Calculated properties

| formula | space group | system | theory | remark | result | measured |
|---|---|---|---|---|---|---|
| In₇NAs₆ | R3m | - | DFT (r2SCAN) | - | density 5.660 g/cm³; mean distance to the nearest neighbour 2.538 Å; lattice constant a 4.218 Å; lattice constant c 72.38 Å; mean distance from the As site to its 4 nearest neighbours 2.618 Å | - |
| Na₂Bi₂O₂SSe | P4mm | +1.5% uniaxial strain along [001] | DFT (PBEsol) | - | volume 19.0 Å³ per atom | - |
| MgAg₂PbSe₄ | I4̄2m | - | hybrid DFT (HSE06) | doubtful | calculated band gap 0.28 eV | - |
| rutile SnO₂ | - | - | B1WC | - | calculated band gap 2.49 eV | band gap 3.5 eV (n-type electrode) |
| AlCoRhNi | Pmmm | - | HISS | - | calculated band gap 0.00 eV | - |
| TaTi₂W₃ | P4/mmm | - | PET-OMat-S (machine-learned potential) | - | energy of formation 0.04 eV per atom | - |
| RbK₂AgO₂ | I4/mmm | - | DFT (PBEsol) | - | bulk modulus 32 GPa | - |
| KMg4SbBi2 | P4/mmm | +1.6% uniaxial strain along [001] | LDA (VWN) | - | calculated band gap 0.64 eV | - |
| Pt₂CuAl | P4mm | - | DFT (r2SCAN) | - | energy of formation -0.50 eV per atom | - |
| NiAg5 | Cmmm | +1.5% biaxial strain in the (001) plane | r²SCAN+SOC | - | calculated band gap 0.00 eV | - |
| CaLaNi₂Si₄ | Amm2 | - | hybrid DFT (HSE06) | - | volume 17.3 Å³ per atom | - |
| SnGe | C2/m | at 2 GPa | DFT (r2SCAN) | - | volume 27.8 Å³ per atom | - |
| Mg₂Rh₆C | Fm3̄m | - | rev-vdW-DF2 | - | volume 13.8 Å³ per atom | - |
| PbSnSSe | R3m | at 2 GPa | DFT (r2SCAN) | - | lattice constant a 4.193 Å; lattice constant c 41.09 Å; density 6.959 g/cm³; mean distance to the nearest neighbour 2.938 Å; shortest distance from Pb to its first shell of neighbours 2.939 Å; longest distance from Pb to its first shell of neighbours 3.025 Å | - |
| IrPt2Sn | P4/mmm | - | DFT (PBEsol) | - | lowest optical phonon at the zone centre (negative if imaginary) 96.99 cm⁻¹ | - |
| MoAu₂ | C2/c | - | hybrid DFT (HSE06) | - | calculated band gap 0.00 eV | - |